DFT results

r²SCAN predicts that K2Ba6Cr2ZrTiRu4O24 (space group C2/m) (remark: the magnetic order is undecided) has a net moment of 0.00 μB per atom.

r²SCAN gives TcRu3 (space group P63/mmc) a net moment of 0.00 μB per atom.

r2SCAN+rVV10 gives Ac2O2Se (space group P63/mmc) a net moment of 0.00 μB per atom.

r²SCAN predicts that Al2RhO5 (space group P4/mmm) (remark: the magnetic order is undecided) has a net moment of 0.00 μB per atom.

r²SCAN gives Ti3Ni4Bi4 (space group I-42m) a net moment of 0.00 μB per atom.

GGA-PBEsol gives Li2NiPt6Ga3 (space group I4/mmm) a net moment of 0.00 μB per atom.

r2SCAN+rVV10 predicts that Cu2Hg2O5 (space group P4/mmm) has a net moment of 0.11 μB per atom.

r²SCAN predicts that AuGaSiO5 (space group P1) has a net moment of 0.00 μB per atom.